First-principles data

Crystal, Space group, System, Functional, Remark, Result
orthorhombic ordered RuCl₁.₅Br₁.₅, #38, +2% [100] uniaxial strain, vdW-DF-C09, -, density of states within about 0.2 eV of the Fermi energy 0.733 states/eV per atom; E(ε) − E(0) 3.218 meV per atom; tension-positive uniaxial stress 1.877 GPa
PbSi3C2Ge2, Cmm2, -, PBEsol, -, density of states within about 0.2 eV of the Fermi energy 0.269 states/eV per atom
orthorhombic Pb₄C₃Ge, #38, under biaxial strain of -3% in the (010) plane, BLYP, -, density of states within about 0.2 eV of the Fermi energy 0.263 states/eV per atom; E(ε) − E(0) 14.00 meV per atom; direction-averaged in-plane stress σip (positive for tension) -3.031 GPa
HfSnSe₂Te₂, -, "sheet, under an in-plane biaxial strain of -3%", PBE, -, density of states within about 0.2 eV of the Fermi energy 0.251 states/eV per atom; mean in-plane stress (σxx + σyy)/2 (negative in compression) -2.163 N/m
KLaTi2Se6, P4/mmm, on the lattice of KLaHf2Se6, r2SCAN, -, density of states within about 0.2 eV of the Fermi energy 0.289 states/eV per atom
tetragonal Sr₂PbRuO₆, #87, -, PBE, -, density of states within about 0.2 eV of the Fermi energy 0.183 states/eV per atom; spin polarization P close to the Fermi level -10.74 %; maximum atom-resolved spin moment 1.738 μB
tetragonal HfNbC₂, #123, "+1.6% (100) biaxial strain, out-of-plane dimension fixed", WC, -, density of states within about 0.2 eV of the Fermi energy 0.317 states/eV per atom; ⟨vF⟩ 6.796 10⁵ m/s
RuTiSi4, R-3m, -, PBE, -, density of states within about 0.2 eV of the Fermi energy 0.377 states/eV per atom
orthorhombic SrCaZrMnO₆, #47, -, LDA, doubtful, density of states within about 0.2 eV of the Fermi energy 0.088 states/eV per atom; spin polarization P close to the Fermi level 99.99 %
cubic CoTi, #221, at the lattice parameters of CoFe, PBE, doubtful, density of states within about 0.2 eV of the Fermi energy 1.089 states/eV per atom; spin polarization P close to the Fermi level 6.66 %; maximum atom-resolved spin moment 0.560 μB
tetragonal CaRu₂P₂, #139, -, revPBE, -, density of states within about 0.2 eV of the Fermi energy 0.285 states/eV per atom
monoclinic HfTiIr₂Si₄, #6, -1% [010] uniaxial strain, r2SCAN, -, density of states within about 0.2 eV of the Fermi energy 0.491 states/eV per atom; E(ε) − E(0) 0.692 meV per atom; tension-positive uniaxial stress -1.490 GPa
tetragonal RhNiAl₂, #123, -, PBEsol, -, density of states within about 0.2 eV of the Fermi energy 0.414 states/eV per atom; ⟨vF⟩ 4.838 10⁵ m/s; VRH shear modulus G 86.00 GPa; E_VRH 224.3 GPa; stiffness matrix element C11 266.0 GPa; stiffness matrix element C12 146.7 GPa
trigonal Ag₂CuSn, #156, under 5 GPa pressure, r2SCAN+rVV10, -, density of states within about 0.2 eV of the Fermi energy 0.323 states/eV per atom
orthorhombic MnFeNi₂, #47, -3.6% [001] uniaxial strain, RPBE, -, density of states within about 0.2 eV of the Fermi energy 0.983 states/eV per atom; spin polarization P close to the Fermi level -18.21 %; maximum atom-resolved spin moment 3.093 μB
trigonal Co₂AlSi₂, #164, -, PW91, -, density of states within about 0.2 eV of the Fermi energy 0.301 states/eV per atom